First-principles data

Q: What does r2SCAN+rVV10//rev-vdW-DF2 give for MoO(OH)N on Mo/N-terminated β-Mo2N(001) (remark: the same calculation in rev-vdW-DF2 missed its lab check)?
A: The formation energy taking Mo(s), NH3(g), H2O(g) and H2(g) as the reference states is -2.13 eV.

Task: estimate the r2SCAN with HSE06 band edges result for Co replacing Mg in magnesium aluminate spinel [Fd-3m] (at the chemical-potential limit giving the lowest formation energy, Δμ(Co) = 0 eV, Δμ(Mg) = -3.64 eV (elemental references)) (remark: not checked against measurements).
Answer: formation energy in the +2 charge state with the Fermi level at the valence band maximum -3.31 eV, formation energy in the +1 charge state with the Fermi level at the valence band maximum -2.33 eV, formation energy in the 0 charge state with the Fermi level at the valence band maximum -0.01 eV, formation energy in the -1 charge state with the Fermi level at the valence band maximum 6.46 eV and E_form (EF at midgap) -0.01 eV